Computed values

## trigonal Fe2Rh3 (P-3m1)
r2SCAN + spin-orbit coupling results
magnetic anisotropy constant: -1.09 MJ/m³
magnetic anisotropy energy: -0.23 meV per magnetic atom

## tetragonal Fe2RuPt9 (P4/mmm)
r2SCAN + spin-orbit coupling results
magnetic anisotropy constant: 2.68 MJ/m³
magnetic anisotropy energy: 0.99 meV per magnetic atom

## monoclinic NiRh6Pt (C2/m)
r2SCAN + spin-orbit coupling results
magnetic anisotropy constant: 0.80 MJ/m³
magnetic anisotropy energy: 0.54 meV per magnetic atom

## trigonal NiRhCu (P3m1)
r2SCAN + spin-orbit coupling results
magnetic anisotropy constant: 0.66 MJ/m³

## BaMnO2Se (Cmcm)
r2SCAN + spin-orbit coupling results
magnetic anisotropy constant: 0.19 MJ/m³
magnetic anisotropy energy: 0.12 meV per magnetic atom

## hexagonal La3MnFeS7 (P6_3)
r2SCAN + spin-orbit coupling results
magnetic anisotropy constant: -0.032 MJ/m³
magnetic anisotropy energy: -0.027 meV per magnetic atom

## hexagonal Hf3Zr3CrBi2 (P-62m)
r2SCAN + spin-orbit coupling results
magnetic anisotropy constant: 0.091 MJ/m³
magnetic anisotropy energy: 0.11 meV per magnetic atom

## La4CoAu3 (P4/mmm)
r2SCAN + spin-orbit coupling results
magnetic anisotropy constant: 0.38 MJ/m³
magnetic anisotropy energy: 0.50 meV per magnetic atom